When TiP2O6F2 (space group No. 164) is calculated with r²SCAN+rVV10, the lowest optical vibration at Γ is -45 cm⁻¹ and the highest vibration at Γ, with the longitudinal shift is 1297 cm⁻¹. We ran r²SCAN+rVV10 on Ba(BF4)2 (space group No. 87) and found that its lowest optical vibration at Γ is 53 cm⁻¹ and its highest vibration at Γ, with the longitudinal shift is 1155 cm⁻¹. We ran r²SCAN+rVV10 on BiGaSe3 (space group No. 12) and found that its lowest optical vibration at Γ is -31 cm⁻¹ and its highest vibration at Γ, with the longitudinal shift is 279 cm⁻¹. We ran r²SCAN+rVV10 on LuZrO3Cl (space group P4/nmm) and found that its lowest optical vibration at Γ is 52 cm⁻¹, its highest vibration at Γ, with the longitudinal shift is 677 cm⁻¹ and its least principal static permittivity is 9.95.